orthorhombic Mo2CoNi(110) surface [#47], 4.3 Å thick film / PBEsol (remark: doubtful: it includes the strain energy of another functional's geometry) / surface energy σ 2.72 J/m2
gudmundite (FeSbS), (010)-oriented surface, 8.8 Å thick film / LDA (remark: doubtful: it includes the strain energy of another functional's geometry) / surface energy σ 1.54 J/m2
rhombohedral PbSiC2(11-20) surface [#160], 8.5 Å thick film / PET-MAD-S 1.6 (machine-learned potential) / surface energy σ 1.11 J/m2
tetragonal YNi2B2C(100) surface [#139], 3.5 Å thick film / PBEsol / surface energy σ 2.37 J/m2
tetragonal Ba2Mn2OSe2F2(100) surface [#139], 4.2 Å thick film / PBEsol / surface energy σ 0.57 J/m2
monoclinic Si2GeN4(010) surface [#11], 7.4 Å thick film / PET-MAD-S 1.6 (machine-learned potential) / surface energy σ 2.74 J/m2
Y2O3 [R-3c], (0001) surface, 10.1 Å film / SevenNet-l3i5 (machine-learned potential) / surface energy σ 1.30 J/m2 [measured: Y2O3 (cubic, Ia-3): mean surface energy = 1.66 J/m² (surface enthalpy)]
monoclinic NbW2Si6(110) surface [#12], 8.6 Å thick film / PBE / surface energy σ 2.24 J/m2
CoNiGe2Si2 [R-3m], (11-20) surface, 7.7 Å film / PET-OMat-S (machine-learned potential) / surface energy σ 1.16 J/m2
zinc-blende MgSe(110) surface [#216], 6.3 Å thick film / rSCAN (remark: doubtful: it includes the strain energy of another functional's geometry) / surface energy σ 0.55 J/m2
cubic Si2C(001) surface [#227], 6.1 Å thick film / PBEsol / surface energy σ 0.92 J/m2
trigonal YAl2N3(10-10) surface [#164], 5.4 Å thick film / PBE / surface energy σ 2.58 J/m2
monoclinic PtNi3(001) surface [#12], 8.5 Å thick film / PET-OMat-S (machine-learned potential) / surface energy σ 1.85 J/m2
ZrTiN2 [P-6m2], (11-20) surface, 7.7 Å film / PET-OMat-S (machine-learned potential) / surface energy σ 2.08 J/m2
corundum-type Ga2O3(0001) surface, 13.4 Å thick film / SevenNet-l3i5 (machine-learned potential) / surface energy σ 0.85 J/m2
hexagonal WN2(11-20) surface [#194], 4.4 Å thick film / PET-OMat-S (machine-learned potential) / surface energy σ 3.18 J/m2
wurtzite BP(11-20) surface [#186], 4.8 Å thick film / PBEsol (remark: doubtful: it includes the strain energy of another functional's geometry) / surface energy σ 1.94 J/m2
monoclinic In4AlGaAs6(010) surface [#8], 18.9 Å thick film / PET-OMAD-S (machine-learned potential) / surface energy σ 0.54 J/m2
rock-salt AlAs(001) surface, 7.9 Å thick film / PBE+D3(BJ) (remark: doubtful: it includes the strain energy of another functional's geometry) / surface energy σ 0.83 J/m2
orthorhombic PdNiGe2(010) surface [#26], 18.0 Å thick film / PBEsol / surface energy σ 1.69 J/m2
orthorhombic Nb2V2CN3(100) surface [#44], 7.2 Å thick film / MACE-MPA-0 (machine-learned potential) / surface energy σ 2.03 J/m2
orthorhombic Mn2Ru3(001) surface [#71], 13.3 Å thick film / PET-OMat-S (machine-learned potential) (remark: not the ground state) / surface energy σ 2.73 J/m2
trigonal CdHgSeTe(11-20) surface [#156], 9.1 Å thick film / PBE / surface energy σ 0.12 J/m2
tetragonal SrTiO3 [I4/mcm], (100) surface, 8.2 Å film / PBE (remark: doubtful: it includes the strain energy of another functional's geometry) / surface energy σ 1.03 J/m2
scheelite-type ThGeO4(001) surface, 5.7 Å thick film / r2SCAN / surface energy σ 1.08 J/m2
TaNbC2 [C2/m], (010) surface, 4.7 Å film / PET-OMat-S (machine-learned potential) / surface energy σ 2.98 J/m2
monoclinic PdSeS(001) surface [#14], 5.6 Å thick film / r2SCAN (remark: doubtful: it includes the strain energy of another functional's geometry) / surface energy σ 0.68 J/m2
ZrNb2 [Fmmm], (010) surface, 4.9 Å film / PBE / surface energy σ 1.75 J/m2
tetragonal GeAs(100) surface, 13.1 Å thick film / WC (remark: doubtful: it includes the strain energy of another functional's geometry) / surface energy σ 0.74 J/m2
trigonal PtPdNi2Si2(11-20) surface [#156], 3.9 Å thick film / MACE-MPA-0 (machine-learned potential) / surface energy σ 1.30 J/m2
monoclinic Al2Cu(001) surface [#12], 4.5 Å thick film / PBE / surface energy σ 0.78 J/m2
orthorhombic TiSi(100) surface [#65], 7.2 Å thick film / LDA (remark: doubtful: it includes the strain energy of another functional's geometry) / surface energy σ 1.97 J/m2